Simulation summary

* SnSiGe2 (Cm): DFT (r2SCAN) bulk modulus 67 GPa
* MoSeTe (R3m): DFT (LDA) mean electron effective mass 0.49 electron masses
* Sn2SSe, sheet: hybrid DFT (HSE06) (remark: doubtful: the k-points may have missed a band edge, or a crossing of bands) electron affinity 3.02 eV
* (100)-oriented SnSiO4 surface (Pmn2_1), film thickness 5.9 Å: DFT (PBEsol) electron affinity 6.15 eV
* (110)-oriented B1 aluminum nitride surface, film thickness 7.2 Å: HSEsol ionization potential 5.33 eV [lab value: AlN (P63mc): ionisation energy 9.5 eV (air-exposed epitaxial film, unchanged after sputter and anneal, synchrotron ARUPS)]
* Na2Li2Ba3SrH12 (P-4m2), neutral Ba-on-Na antisite, 40-atom cell: DFT (PBE) mean outward shift of the defect site's first shell of neighbours 0.104 Å, largest shift of a host atom 1.067 Å
* Sn2STe (R-3m), Se substituting for S, 1 in 7: DFT (PBE) (remark: doubtful: it includes the strain energy of another functional's geometry) substitution energy -0.09 eV
* (100)-oriented D022 NbPd3 surface (I4/mmm), film thickness 7.8 Å: DFT (r2SCAN) density of states within about 0.2 eV of the Fermi level 0.853 states/eV per atom